DFT results

r2SCAN run on Zr3Co2PtAl3 in P-62m finished: Curie–Weiss temperature = 67 K, magnon bandwidth = 535 meV, spin-wave velocity vsw (maximum) = 140 km/s, spin-wave velocity along the slowest direction = 99 km/s
r2SCAN run on Zn2Si2SbAs3 in C2 finished: root mean square displacement (RMSD) of Zn along the crystallographic a axis at 298 K = 0.105 angstrom, rms vibrational amplitude of Zn in the b direction at 298 K = 0.104 angstrom, √⟨u_c²⟩ of Zn at 298 K = 0.104 angstrom, root mean square displacement (RMSD) of Si along the crystallographic a axis at 298 K = 0.084 angstrom, rms vibrational amplitude of Si in the b direction at 298 K = 0.086 angstrom, √⟨u_c²⟩ of Si at 298 K = 0.086 angstrom
r2SCAN+SOC run on V3Cr2Ga in P4/mmm finished: m_orb(Cr) for M ∥ c = -0.006 Bohr magnetons, Cr orbital moment for magnetization along the a axis = -0.005 Bohr magnetons
r2SCAN+SOC run on FeCoPt2 in Pmm2 finished: m_orb(Fe) for M ∥ b = 0.084 Bohr magnetons, m_orb(Co) for M ∥ b = 0.086 Bohr magnetons, m_orb(Fe) for M ∥ c = 0.085 Bohr magnetons, m_orb(Co) for M ∥ c = 0.077 Bohr magnetons
r2SCAN with HSE06 band edges run on Ca2HfZrO6 in P2_1/c, Nb_Hf defect, at the chemical potential limit most favorable to the defect (remark: further charges may be stable) finished: ΔHf (EF = E_VBM + Eg/2) = -1.02 eV
r2SCAN run on BaHfSi3O9 in P-6c2, neutral Si vacancy, Si-rich finished: unrelaxed E_form = 16.46 eV, variation of the total magnetic moment = 2 Bohr magnetons
r2SCAN+SOC run on Cr6GaSi in Pm-3 finished: μ_orb of Cr (spins ∥ [111]) = -0.008 Bohr magnetons, μ_orb of Cr (spins ∥ [2 −1 −1]) = -0.006 Bohr magnetons
r2SCAN with HSE06 band edges run on Al4TiO8 in C2/m, Ti_Al defect, 4i site, fractional coordinates 0.24, 0, 0.63, growth regime where this defect forms most readily (remark: further charges may be stable; Its formation energy is below zero at every Fermi level, so either the crystal takes up this defect in bulk, or a competing phase that would limit it isn't listed) finished: ΔHf (EF = E_VBM + Eg/2) = -1.58 eV
r2SCAN with HSE06 band edges run on Sr6TiO8 in Fm-3m, Vac_Ti defect finished: no. of unpaired e⁻ (charge +2) = 2
r2SCAN run on CdBeSe2 in I-42d finished: polaron mass for holes = 0.71 m0
r2SCAN run on Ca2Ru2O7 in Ima2 finished: Néel point = 209 K, spin-wave velocity vsw (maximum) = 20 km/s, spin-wave velocity along the slowest direction = 8.6 km/s
r2SCAN run on SnSb3(PO4)4 in Pm finished: n(Sn 5s) per atom summed over filled states = 1.2, Sn 5s-band center vs. VBM (occupied states) = -5.01 eV, n(Sn 5p) per atom summed over filled states = 1.1, Sn 5p-band center vs. VBM (occupied states) = -4.55 eV, n(Sb 5s) per atom summed over filled states = 1.7, Sb 5s-band center vs. VBM (occupied states) = -6.28 eV
r2SCAN+SOC run on FeMoCl6 in P-31c finished: m_orb(Fe) for M ∥ c = 0.041 Bohr magnetons
r2SCAN run on V6AlSb in Pm-3 finished: universal elastic anisotropy (AU) = 0.58
r2SCAN run on Sr2Zn in C2/m finished: resistivity–mean free path product along the worst axis = 37.8 ×10⁻¹⁶ Ω m², current spin polarisation P = -15 %
r2SCAN+rVV10 shifted to the HSE06 gap run on LiAu2F8 in C2/m finished: coefficient of direct absorption for 589 nm light = 22 per μm
r2SCAN+SOC run on HfNi15 in P4/mmm finished: magnetocrystalline anisotropy coefficient = 0.16 MJ/m³, MCA energy = 0.013 meV per magnetic atom, μ₀H_K = 0.67 T, dimensionless magnetic hardness (κ) = 0.74, upper bound on (BH)_max = 75 kJ/m³
r2SCAN run on Hf3Zr3IrBi2 in P-62m finished: EFG tensor eigenvalue Vzz for Ir = 39.1 ×10²¹ V/m², quadrupole asymmetry parameter for iridium = 0.00, magnitude of e²qQ/h at the Ir site = 772 MHz, highest NQR transition frequency for Ir = 386 MHz
r2SCAN run on La3Mg3Ir2Pd in P-62m finished: quadrupole asymmetry parameter for lanthanum = 0.65
r2SCAN+rVV10 with HSE06 band edges run on cubic PbTe(110)/cubic LaAlO3(110) (remark: this method missed its lab check) finished: ΔEc (PbTe relative to LaAlO3) = -1.88 eV
r2SCAN+SOC run on Mn3Rh4Ga in I4/mmm finished: magnetocrystalline anisotropy coefficient = 0.91 MJ/m³, MCA energy = 0.21 meV per magnetic atom
r2SCAN run on SrScRuO6 in P312 finished: √⟨u_c²⟩ of O at 298 K = 0.118 angstrom, r.m.s. amplitude of thermal vibration of O transverse to the c-axis at T = 298 K = 0.108 angstrom
r2SCAN+SOC run on K3BP2 in C2/c, electrons finished: maximum S²σ/τ at 600 K = 28 ×10¹⁰ W/(m K² s), maximum S²σ/τ at 900 K = 43 ×10¹⁰ W/(m K² s)
r2SCAN+rVV10 shifted to the HSE06 gap run on C18H13BrO2S in P2_1 finished: ideal PCE at 0.5 μm absorber thickness (direct transitions only) = 6.6 %
r2SCAN with HSE06 band edges run on NASICON-type SrZr4(PO4)6, Nb_Zr defect, 6c position, (x, y, z) = (0, 0, 0.36), growth chemical potentials minimizing the defect's E_form finished: ΔHf (EF = E_VBM + Eg/2) = -0.43 eV
r2SCAN with HSE06 band edges run on tetragonal BaTiO3, Na_i defect, at the chemical potential limit most favorable to the defect (remark: By its imaginary polar vibration the perfect crystal would distort at 0 K, and these numbers are for the undistorted form) finished: E_form at the VBM (q = +1) = -0.23 eV
r2SCAN+SOC run on TiFe14Al in Cmmm finished: m_orb(Ti) for M ∥ c = -0.017 Bohr magnetons, m_orb(Ti) for M ∥ b = -0.016 Bohr magnetons
r2SCAN+U run on FeV2O6 in C2/m finished: linear pressure coefficient of Eg = -39.5 meV/GPa, computed aV (lowest direct gap) = 0.65 eV
r2SCAN with HSE06 band edges run on trirutile-type MgTa2O6, W_Ta defect finished: no. of unpaired e⁻ (charge -3) = 2
r2SCAN run on Ti2OsPdSb2 in I-42d finished: magnitude of e²qQ/h at the Os site = 27.7 MHz, highest NQR transition frequency for Os = 13.8 MHz
r2SCAN run on MoP in P-6m2, dilute F solute on P's site finished: volume change of the host lattice = -0.6 Å³ per solute atom, strongest solute–vacancy binding energy among neighboring sites = 0.94 eV
HSE06+SOC run on interface of InxGa1−xN (x = 0.125) with In0.25Al0.4375Ga0.3125N, coherently strained to (0001)-oriented In0.125Ga0.875N (remark: the electron barrier from the first layer into the second missed its lab check) finished: ΔEc (In0.25Al0.4375Ga0.3125N relative to In0.125Ga0.875N) = 0.112 eV